Computed values

Within HSE06 on r2SCAN geometries, an O atom (bonded to 2 In and 1 Zn; to 1 In, 1 Ga and 1 Zn without the defect; 1.57 Å from the defect) at an O vacancy (charge +2; the missing O was bonded to 3 In and 1 Ga; nearest metals In at 1.7 Å, Ga at 2.5 Å, In at 2.5 Å, In at 2.6 Å and Zn at 3.0 Å) in low-density amorphous InGaZnO4 (5.53 g/cm³) (remark: such values missed their lab check; a learned potential made the glass; includes a lasting rearrangement of the glass) is found to have a nuclear quadrupole coupling constant C_Q of ¹⁷O of 5.29 MHz.